Calculated properties

wurtzite GaN (P63mc), Ge on Ga's site next to a vacancy of Ga, charge -1, spin 1/2, about Cs symmetry, nucleus: Ga with 4 N at 1.92 to 1.97 Å, 1.92 Å from the atom with the most spin by HSE06 (remark: the isotropic part lacks core polarization) → ⁶⁹Ga A-tensor eigenvalue of least magnitude -96.0 MHz, gallium-69 hyperfine parameter along the principal axis of second-strongest coupling -99.1 MHz, principal value of A(⁶⁹Ga) with the greatest magnitude -99.3 MHz